Calculated properties

Q: What does Meep, on r2SCAN give for Ho2Ir2Al (Immm)?
A: The wire-grid ER (193 nm) is 20.8 dB and the transmittance of the wire-grid polarizer at 193 nm is 28 %.

Task: estimate the r²SCAN result for Ca₂VWO₆ (P2₁/c, No. 14).
Answer: volume 11.5 A^3/atom

Q: What does r²SCAN give for Cs₄FeGa₃S₈ (P1, No. 1)?
A: The formation energy per atom is -1.19 eV/atom.

Task: estimate the r²SCAN result for Mg₂HgTe₃ (Cmc2₁, No. 36).
Answer: bulk modulus B 38 GPa